Computed values

* P-421c Pd4Se(100) on Pm-3m ScF3(110): r2SCAN+rVV10 (remark: this method failed a lab check: work of separation) W_sep 0.424 J m⁻²
* cubic calcium oxide (100) on trigonal lanthanum oxide (0001): r2SCAN+rVV10 with HSE06 band edges valence band offset ΔEv (positive if lower in the substrate) 0.586 eV, conduction band offset ΔEc (positive if lower in the substrate) 0.623 eV
* fcc copper(100) on top of cubic SiGe(110): r2SCAN+rVV10 shortest film–substrate distance 2.28 Å, interface dipole -0.363 eV
* zirconium diselenide/MoxW1−xTe2 (x = 0.5) heterobilayer: HSE06 with r2SCAN's spin-orbit shift (remark: unreliable, as it has next to no gap) calculated energy gap of the bottom layer 1.29 eV, calculated energy gap of the top layer 1.08 eV
* P63/mmc Be(0001) on 4H SiC(10-10): r2SCAN+rVV10 (remark: this method failed a lab check: work of separation) W_sep 2.75 J m⁻²
* TeO3 (tellurium trioxide) in Pnma, #62: r2SCAN+rVV10 shear modulus of elasticity 113 GPa, Young's modulus (Y) 259 GPa
* sodium niobate/sodium antimonate heterojunction on CaTiO3(001): a dielectric-dependent hybrid + SOC (remark: this method failed a lab check: barrier for electrons) conduction band offset ΔEc (positive if lower in the first layer) -0.428 eV
* P-3m1 TiTe2(0001) on R-3m YOF(0001): r2SCAN+rVV10 shortest film–substrate distance 3.43 Å, interface dipole -0.214 eV
* monoclinic yttrium tantalate (001) on top of 4H silicon carbide (11-20): r2SCAN+rVV10 W_sep 3.19 J m⁻², shortest film–substrate distance 1.69 Å, interface dipole -0.769 eV
* Fm-3m LuS(100) on Pmc21 AlGaN2(010) [wurtzite (10-10)], fit 4: r2SCAN+rVV10 with HSE06 band edges (remark: this method failed a lab check: a barrier's change between two metals on one substrate) ΦBn 1.55 eV, ΦBp 2.84 eV
* Sc6Mg2N in Fm-3m: r²SCAN shear modulus of elasticity 47 GPa, Young's modulus (Y) 114 GPa
* Pnma YAlO3(110) on R-3c Ga2O3(0001): r2SCAN+rVV10 W_sep 2.02 J m⁻², shortest film–substrate distance 1.87 Å, interface dipole -1.77 eV